Computed values

CaCu5-type YNi5 (biaxially strained by +3% in the (0001) plane) was studied in MACE-MPA-0 (machine-learned potential), where its energy relative to the unstrained cell equals 19.80 meV/atom and its mean in-plane stress, positive in tension equals 7.194 GPa.

wurtzite GaP (-1.2% strain applied along the [11-20] axis) was studied in vdW-DF-C09, where its energy relative to the unstrained cell equals 1.234 meV/atom and its uniaxial stress, positive in tension equals -1.566 GPa.

Within r2SCAN, CdZnSi2O6 in R3 (+3% biaxial strain in the (0001) plane) is found to have an energy relative to the unstrained cell of 25.96 meV/atom and a mean in-plane stress, positive in tension of 13.91 GPa.

Within PBE, MgZnSn2O6 in R3 (biaxially strained by +3% in the (11-20) plane) is found to have an energy relative to the unstrained cell of 13.61 meV/atom and a mean in-plane stress, positive in tension of 5.943 GPa.